DFT results

compound; symmetry; functional; result
Y4CPSe2; P2/m; r²SCAN; g(EF) 0.23 per eV per atom
La8Si3Sb3; C2; r2SCAN+rVV10; "mean Bader charge on lanthanum atoms 1.34 e; mean Bader charge on silicon atoms -1.90 e; mean Bader charge on antimony atoms -1.68 e"
AgTiF5; Immm; HSE; calculated bandgap 3.37 eV
W4Ir5Ga; P4/mmm; r²SCAN; volume 14.7 Å³ per atom